First-principles data

monoclinic ZrO2(-111) hydroxylated to 4.5 bridged OH groups/nm², C atom (bonded to 2 O and C) of intact adsorbed tBuCOOH, coverage 0.75 per nm² | r2SCAN+rVV10 (remark: at best metastable, as a reacted form is lower) | shortest C-O bond distance 1.23 Å | d_max(C–O) 1.30 Å | length of the C–C bond 1.52 Å | vertical distance above the highest heavy atom of the adsorbate-free surface 1.7 Å
clean β-Si3N4(0001) surface, C atom (bonded to 2 O, and to N of the surface) of intact adsorbed CO2, coverage 0.67 per nm² | r2SCAN+rVV10 (remark: the surface is metastable, as it has a lower form) | shortest C-O bond distance 1.28 Å | d_max(C–O) 1.34 Å | C–N bond length to the surface 1.33 Å | vertical distance above the highest heavy atom of the adsorbate-free surface 0.6 Å